Li₂GeO₃ (Cmc2₁); HSEsol; highest phonon at Γ with LO-TO splitting 927 cm⁻¹
V2GeC (P63/mmc); optB88-vdW (remark: the same as without the splitting, since it is a metal in optB88-vdW); highest phonon at Γ with LO-TO splitting 664 cm⁻¹
rhombohedral CrBr₃; B3LYP (remark: it relaxed far from the starting structure); highest phonon at Γ with LO-TO splitting 301 cm⁻¹
zinc-blende AlN; HSE06+D3; highest phonon at Γ with LO-TO splitting 939 cm⁻¹; LO phonon at Γ 939 cm⁻¹ [measured: zone-centre LO phonon = 902 cm⁻¹ (zincblende)]
diamond (C); optB88-vdW (remark: the same as without the splitting, since it has no polar mode); highest phonon at Γ with LO-TO splitting 1288 cm⁻¹ [measured: zone-centre LO phonon = 39.9 THz (diamond, 300 K, degenerate TO/LO mode, Raman spectroscopy)]
Ag₂WO₄ (Pnn2); r2SCAN+rVV10; highest phonon at Γ with LO-TO splitting 895 cm⁻¹
Rb₂ZrF₆ (P-3m1); PBE+D3; highest phonon at Γ with LO-TO splitting 562 cm⁻¹
sellaite (MgF₂); PBE0; highest phonon at Γ with LO-TO splitting 617 cm⁻¹
cubic CdF₂; r2SCANh; highest phonon at Γ with LO-TO splitting 394 cm⁻¹; LO phonon at Γ 394 cm⁻¹ [measured: zone-centre LO phonon = 384 cm⁻¹ (fluorite, single crystal, 295 K)]
tetragonal Na3PS4 (P-421c); r2SCAN+D4; highest phonon at Γ with LO-TO splitting 564 cm⁻¹
HoPO₄ (I4₁/amd); PBEsol, harmonic, on the crystal relaxed again in that; highest phonon at Γ with LO-TO splitting 1164 cm⁻¹
nine-layer rhombohedral BaRuO₃; BLYP (remark: the same as without the splitting, since it is a metal in BLYP); highest phonon at Γ with LO-TO splitting 594 cm⁻¹
geikielite (MgTiO₃); r2SCAN; highest phonon at Γ with LO-TO splitting 815 cm⁻¹
YbPO4 (I41/amd); PBE+D3 (remark: the same as without the splitting, since it is a metal in PBE+D3); highest phonon at Γ with LO-TO splitting 1019 cm⁻¹
rock-salt TiN (Fm-3m); revPBE (remark: the same as without the splitting, since it is a metal in revPBE); highest phonon at Γ with LO-TO splitting 493 cm⁻¹
Cs₂AgBiBr₆ (Fm-3m); PBE; highest phonon at Γ with LO-TO splitting 161 cm⁻¹
Ti₃GeC₂ MAX phase; MS2 (remark: the same as without the splitting, since it is a metal in MS2); highest phonon at Γ with LO-TO splitting 682 cm⁻¹
diamond cubic Si; revPBE; highest phonon at Γ with LO-TO splitting 500 cm⁻¹ [measured: zone-centre LO phonon = 520 cm⁻¹ (diamond, degenerate with TO, Raman)]
Nd₂Zr₂O₇ (Fd-3m); r2SCANh; highest phonon at Γ with LO-TO splitting 762 cm⁻¹
1T-ZrSe₂ (P-3m1); B3LYP (remark: it relaxed far from the starting structure); highest phonon at Γ with LO-TO splitting 255 cm⁻¹
epsilon-FeSi; LAK (remark: the same as without the splitting, since it is a metal in LAK); highest phonon at Γ with LO-TO splitting 437 cm⁻¹
alpha-CsCl (Pm-3m); r2SCAN+D4; highest phonon at Γ with LO-TO splitting 159 cm⁻¹; LO phonon at Γ 159 cm⁻¹ [measured: zone-centre LO phonon = 165 cm⁻¹ (CsCl type, infrared reflectivity oscillator fit)]
pyrochlore La₂Hf₂O₇ (Fd-3m); BLYP; highest phonon at Γ with LO-TO splitting 714 cm⁻¹
rock-salt AgF; HSE06+D3; highest phonon at Γ with LO-TO splitting 308 cm⁻¹; LO phonon at Γ 308 cm⁻¹ [measured: zone-centre LO phonon = 9.6 THz (NaCl structure)]